Formula, Symmetry, Theory, ΔE_f [eV/atom]
orthorhombic MgAlO4B, Ccc2, r²SCAN, -2.93
monoclinic lutetium zinc gallium oxide LuZnGaO4, P2/m, r²SCAN, -2.58
monoclinic calcium terbium ruthenium oxide Ca2TbRuO6, P21/c, r²SCAN, -2.72
tetragonal chromium titanium niobium oxide CrTiNbO6, P42nm, r2SCAN+U, -2.93